* HfTi5N6 in C2/m: r2SCAN calculated bandgap 0.0 eV
* monoclinic MoTe₄Zr in P2₁/m, neutral tellurium vacancy (V(Te)) (site 1 of 4), 24-atom cell, chemical potentials of the pure elements: rVV10 E_f 3.0 eV
* YAuGe in Cmc21, Hf substituting for Y, 1 in 8: PET-OMat-S (machine-learned potential) substitution energy 1.7 eV
* monoclinic InSb₃Te₆ in Pm: PET-OMAD-S+D3(BJ) (machine-learned potential) volume 29 Å^3/atom
* monoclinic BiBr₆Sb in C2: LDA (remark: doubtful: it includes the strain energy of another functional's geometry) ΔH_mix relative to BiBr₃ (C2/m) and SbBr₃ (C2/m) 0.289 meV/atom
* Y2O3 in P-421c, (001) surface, 8.8 Å film: MACE-MPA-0 (machine-learned potential) γ_surf 1.3 J m-2; vs expt.: Y2O3 (cubic, Ia-3): mean surface energy 1.66 J/m² (surface enthalpy)
* hexagonal AgAl (11-20) surface in P-6m2, 7.4 Å thin film: PBE average distance from each atom to its closest neighbor 2.715 angstrom, slab thickness between the outermost nuclei 5.759 angstrom, closest atom–atom distance 2.690 angstrom
* costibite (CoSSb), (100)-oriented surface, 7.2 Å thin film: r2SCAN E_vac − EF 4.9 eV
* α-quartz BeF₂, neutral beryllium vacancy (V(Be)), beryllium-rich, 27 atoms/cell: PBE E_f 12.0 eV
* Bi₂S₃Sb₂Te₃, neutral tellurium vacancy (V(Te)) (site 2 of 3) in a sheet, 20-atom simulation cell: r2SCAN (remark: doubtful) E_vac − EF 5.4 eV
* rhombohedral AlIn₃P₃Sb in R3m, neutral aluminum vacancy (V(Al)), 32-atom simulation cell: r2SCAN (remark: doubtful: the moment doesn't fit the electron count, so bands are partly filled on this k-mesh) net magnetic moment of the simulation cell (spin only) 1.46 Bohr magnetons, largest on-site spin moment 0.282 Bohr magnetons
* rhombohedral Bi₂Te₃ in R-3m, 2D slab, 2-layer slab: LDA E_vac − E_CBM 4.6 eV; vs expt.: Bi2Te3 (R-3m): electron affinity 5.2 eV